Task: estimate the r2SCAN meta-GGA result for the (130) surface of Ti3ZnO (Cmcm).
Answer: r2SCAN molecular adsorption energy of H$_2$ -0.52 eV

In the lab, TaC (Fm-3m) shows a work function of 3.93 eV (298 K).
Task: estimate the r2SCAN meta-GGA result for a (100)-oriented rock-salt tantalum monocarbide surface.
Answer: WF 3.59 eV

Q: What does r2SCAN, without spin-orbit coupling, over all directions give for orthorhombic CaY$_2$S$_4$ (#62)?
A: The effective mass of electrons is 0.60 m_0.

Q: What does r2SCAN+rVV10 give for LiBa8Ag7Te8F8 (I-4m2)?
A: The E$_f$ is -2.27 eV/atom.

Task: estimate the r2SCAN+rVV10 result for hexagonal TaNb$_3$Te$_8$ (#187).
Answer: shear modulus 22 GPa and elastic modulus 54 GPa

Q: What does r2SCAN meta-GGA give for the (10$\bar{1}$0) surface plane of trigonal Sr$_3$ZnTa$_2$O$_9$ (strontium zinc tantalate) (#164)?
A: The surface formation energy is 1.08 J/m2.

Task: estimate the r2SCAN meta-GGA result for a (311)-oriented cubic Ni$_2$GaO$_4$ surface (#227) (slab: large).
Answer: F adsorption energy (r2SCAN) -0.274 eV

Q: What does the study of a defect (r2SCAN, against HSE06's band edges) give for Cr on Ga's site in Ag2Ga2SeS3 (C2)?
A: The defect formation enthalpy at mid-gap E$_F$ under the growth conditions most favourable to the defect is 1.23 eV and the defect formation energy E$_f$ (most stable site, E$_F$ at mid-gap, growth conditions favoring the defect) is 1.23 eV.

Task: estimate the r2SCAN meta-GGA result for orthorhombic GaAlN$_2$ (#33).
Answer: magnetization M 0.00 μB/atom

Q: What does r2SCAN meta-GGA give for hexagonal ThCoGa (#189)?
A: The bulk modulus is 118 GPa.

Q: What does r2SCAN+rVV10 give for Ba2Hg (I4/mmm)?
A: The sliding energy barrier is 6.69 meV/Å² and the sliding barrier ΔE$_{slide}$ (larger value if there are two inequivalent gaps) is 6.69 meV/Å².

Q: What does r2SCAN+rVV10 give for Ca5Ge3O11 (P-1)?
A: The volumetric mass density is 3.86 g/cm3, the energy relative to competing phases is 9 meV/atom and the cohesive energy per atom is 5.65 eV/atom.